Calculated properties

InAg2Y3 in P4/mmm was studied in SevenNet-l3i5 (machine-learned potential), where its lowest q = 0 optical phonon frequency ν_opt (minus sign if imaginary) equals 54.51 cm⁻¹.

Within MACE-MPA-0 (machine-learned potential), a neutral vanadium-on-Zr antisite defect in PtV3Zr2 in P6_3/mmc (36-atom supercell, referenced to the pure elements) is found to have an E_f of 0.74 eV.

Within MACE-MPA-0 (machine-learned potential), Ti_Zn⁰ in ZnNi9Ti2 in P4/mmm (48-atom supercell, referenced to the pure elements) is found to have an E_f of -1.22 eV.

Within PBEsol, beta-diniobium carbide is found to have an electronic DOS in a window of about ±0.4 eV centered on the Fermi energy of 0.496 states/eV per atom.

Within LDA, Al4NiPtIr2 in P4mm is found to have an electronic DOS in a window of about ±0.4 eV centered on the Fermi energy of 0.293 states/eV per atom.

Within PBEsol, a Ga3Co7(010) slab in C2/m (slab thickness = 6.0 Å) is found to have a net magnetization of 0.87 Bohr magnetons per atom.

Within PBEsol, Sb_Sn (next to 2 Si and 2 Sn) in ordered Si0.5Sn0.5 in P1 (on 1 of 16 sublattice sites) is found to have an electronic DOS in a window of about ±0.4 eV centered on the Fermi energy of 0.197 states/eV per atom.

V_Zn⁰ (site 2 of 5) in Zn5Cd5S8Se2 in Cm (40 atoms/cell) was studied in SOGGA (remark: doubtful: the moment doesn't fit the electron count, so bands are partly filled on this k-mesh), where its calculated largest eigenvalue gap in the neighborhood of the Fermi level equals 1.076 eV and its calculated HOMO-LUMO energy gap ΔEHL equals 0.000 eV.

A (111)-oriented surface of potassium polonide (K2Po) in Fm-3m (slab thickness = 9.6 Å) was studied in PET-MAD-S 1.6 (machine-learned potential), where its surface energy per unit area equals 0.18 J/m2.

Within PBEsol, a KHO(010) slab in P2_1/c (slab thickness = 3.9 Å) is found to have a calculated Eg^dir of 3.048 eV.

a Bi2Co2TaSc(100) slab in Pmn2_1 (slab thickness = 4.3 Å) was studied in HISS+SOC, where its calculated bandgap equals 0.71 eV.

a Ca3Sr2Ba4(010) slab in C2/m (slab thickness = 9.3 Å) was studied in r²SCAN, where its surface energy per unit area equals 0.38 J/m2.

RhTaP in Pnma was studied in r²SCAN, where its ΔHf equals -0.86 eV per atom.

Within PBEsol, InAlGaP2As in C2 is found to have a K0 of 74 GPa.

Within HSE12s, a MoW2Ta(110) slab in P4mm (slab thickness = 4.5 Å) is found to have an electronic DOS in a window of about ±0.2 eV centered on the Fermi energy of 1.010 states/eV per atom.

Within r²SCAN, a film with its surfaces parallel to the (100) planes of Ca4Sb2N (slab thickness of about 10 Å, surface indexed in the ordered cell) is found to have a vacuum work function of 4.09 eV.

Within PBEsol+DMFT, Cr_i⁰ in TiCrAgS4 in P2/m (28 atoms/cell) is found to have a maximum dynamically screened moment of a d shell in the paramagnetic state of 4.581 Bohr magnetons and a largest instantaneous d-electron local moment of 4.629 Bohr magnetons.

V_Nb⁰ in a sheet of NbInO3 (30 atoms/cell) was studied in HISS (remark: doubtful), where its conduction band minimum below the vacuum level equals 4.13 eV.

4H-Ge in P63/mmc was studied in WC, where its calculated HOMO-LUMO energy gap ΔEHL equals 0.000 eV.

Zr2TiPt2NiGe3 in Imm2 was studied in MACE-MPA-0 (machine-learned potential), where its transverse wave speed cT in a polycrystalline solid equals 2.558 km/s and its θD from the mean sound velocity equals 323.4 K.

Within OFR2, Ga_Ir⁰ in GaZn2NiIr2Zr3 in Cm (27 atoms/cell) is found to have an electronic DOS in a window of about ±0.4 eV centered on the Fermi energy of 0.570 states/eV per atom.

Pt_Au (site 4 of 4) in Al8Au4CaSi in P4mm (on 1 of 8 sublattice sites) was studied in r2SCAN-L (remark: doubtful: it includes the strain energy of another functional's geometry), where its substitutional energy equals -1.25 eV.

Pd_Ga⁰ (4-fold site) in Ga3Pd4Y2Ge in P-4m2 (30 atoms/cell) was studied in BEEF-vdW, where its electronic DOS in a window of about ±0.4 eV centered on the Fermi energy equals 0.561 states/eV per atom.

V_Si⁰ (9-fold site) in NiZr4Si4 in C2/m (27 atoms/cell) was studied in PBEsol (remark: doubtful: the average over energy may be far from the value at the Fermi level itself, and can even change the other way), where its electronic DOS in a window of about ±0.4 eV centered on the Fermi energy equals 0.581 states/eV per atom.